Computed values

LDA predicts that Ni$_{4}$GeSi$_{3}$ (space group Pm, #6) has a calculated band gap E$_{g}$ of 0.00 eV.
PBEsol predicts that Se$_{I}$ (site 1 of 2) in TlPbI$_{3}$ (space group Cmcm, #63) (5.56% Se substitution) has a calculated largest E$_{g}$ near the Fermi energy of 1.756 eV and a calculated gap between the highest occupied and lowest unoccupied levels of 0.000 eV. Experimentally, undoped TlPbI3 (Cmcm) has a band gap of 2.3 eV (indirect).